crystal; symmetry; functional; volume [Å3/atom]
Al₂S₂Se; I4₁md, tetragonal; DFT (LDA); 23.2
ScTiNi; P-62m, hexagonal; SevenNet-0 (machine-learned potential); 16.9